Calculated properties

## monoclinic CrNb5N6 in #12
HSEsol results
remark: not the ground state
largest spin moment on one atom: 2.539 μB

## Ru3Co5 in Pmm2
DFT-r2SCAN results
density of states within about 0.2 eV of the Fermi level: 1.001 states/eV per atom
spin polarisation near the Fermi level: -8.39 %
largest spin moment on one atom: 1.882 μB

## orthorhombic CuNiRu in #44, +1.6% [010] uniaxial strain
PET-OMAD-S (machine-learned potential) results
energy relative to the unstrained cell: 1.230 meV/atom
uniaxial stress, positive in tension: 2.110 GPa

## tetragonal NiMnBaAs2 in #119, parallel (FM) spin order
DFT-HSE06 results
magnetic moment: 0.60 μB per atom

## B2 UAs
DFT-HSE06 results
magnetic moment: 1.48 μB per atom

## tetragonal Pd3CoHf8 in #123
DFT-PBEsol results
remark: doubtful
largest spin moment on one atom: 0.395 μB

## PrCuO3 in R-3c, +3.38% shear strain between [11-20] and [0001]
SOGGA results
density of states within about 0.2 eV of the Fermi level: 1.602 states/eV per atom
spin polarisation near the Fermi level: 75.43 %
largest spin moment on one atom: 1.497 μB

## trigonal WHfCN in #156
MACE-MPA-0 (machine-learned potential) results
elastic constant C44: 61.50 GPa
Poisson's ratio (Hill average): 0.346
longitudinal speed of sound in a polycrystal: 5.159 km/s
transverse speed of sound in a polycrystal: 2.504 km/s
elastic Debye temperature: 370.4 K

## alpha-PbO2-type GeO2, (010) in-plane biaxial strain of -3%
DFT (LDA) results
energy relative to the unstrained cell: 23.81 meV/atom
mean in-plane stress, positive in tension: -14.02 GPa

## orthorhombic TaGeW2Si2 in #38
DFT-HSE06 results
volume: 15.0 Å³ per atom

## rhombohedral Bi2PbS4 in #166
rVV10 results
electron effective mass: 0.22 electron masses

## rhombohedral InSc2N in #166, -1% [0001] uniaxial strain
DFT-PBEsol results
volume: 16.6 Å³ per atom